Computed values

Within r2SCAN+rVV10, the etch step (*Ge)(*Si)SiF2 + F2(g) → (*Ge)SiF3 + *SiF (F2 breaking the Si-Si back bond; once the site has reacted with 1 F2; Ge in place of one of the site's Si neighbours) on silicon (100) surface in the 2×1 reconstruction with one fluorine atom at each end of every dimer (1.18 nm² cell) (remark: its k-points omit Γ, so the gap may be too wide) is found to have a theoretical electronic band gap of the thin slab prior to the step, with surface states included of 1.45 eV and a theoretical E_LUMO − E_HOMO of the reacted thin slab (surface states counted, any gas product removed) of 1.63 eV.
Within HSE06-D3(BJ)//r2SCAN+rVV10, the etch step (*O)3Si(NH2) + HCl(g) → (*O)3SiCl + NH3(g) (HCl replacing NH2) on α-cristobalite SiO2(101) surface with 4.9 single silanols/nm² (1.63 nm² cell) is found to have a theoretical electronic band gap of the thin slab prior to the step, with surface states included of 6.96 eV, an E_HOMO − E_vac of the slab before reaction of -8.25 eV, a LUMO level of the slab before the etch step (E_vac = 0) of -1.28 eV, a theoretical E_LUMO − E_HOMO of the reacted thin slab (surface states counted, any gas product removed) of 7.70 eV, a vacuum-referenced energy of the slab's highest occupied state after reaction and desorption of any volatile product of -9.12 eV and a bottom of the slab's unoccupied states relative to vacuum at the end of the step, with any evolved gas removed of -1.42 eV.
The etch step (*N)2(*NH)SiF + HF(g) → (*N)2SiF2···*NH2 (HF adding across the Si-N back bond (to *NH)) on β-Si3N4(0001) with OH and NH coverages of 6.0 and 6.0 nm⁻² (1.50 nm² cell) was studied in HSE06-D3(BJ)//r2SCAN+rVV10 (remark: one edge is a state of the slab's back; the surface is metastable, as it has a lower form), where its theoretical electronic band gap of the thin slab prior to the step, with surface states included equals 4.99 eV, its E_HOMO − E_vac of the slab before reaction equals -7.22 eV, its LUMO level of the slab before the etch step (E_vac = 0) equals -2.22 eV, its theoretical electronic band gap of the thin slab in the transition structure, with surface states included equals 5.03 eV and its theoretical band gap of the thin slab with adsorbed products, including surface states equals 5.01 eV.
Within HSE06-D3(BJ)//r2SCAN+rVV10, the etch step (*Ge)(*Si)SiF2 + HF(g) → (*Ge)SiF3 + *SiH (HF breaking the Si-Si back bond; once the site has reacted with 1 F2) on F-terminated Si0.5Ge0.5(100)-(2×1) with one F per dimer atom (at the Si that starts bonded to F at 1.59, F at 1.59, Si at 2.34 and Ge at 2.38 Å, whose 2.34 Å bond breaks, 1.22 nm² cell) (remark: its k-points omit Γ, so the gap may be too wide; one random arrangement of the alloy) is found to have a theoretical electronic band gap of the thin slab prior to the step, with surface states included of 1.90 eV, an E_HOMO − E_vac of the slab before reaction of -7.38 eV, a LUMO level of the slab before the etch step (E_vac = 0) of -5.48 eV, a theoretical electronic band gap of the thin slab in the transition structure, with surface states included of 1.72 eV and a theoretical band gap of the thin slab with adsorbed products, including surface states of 2.00 eV.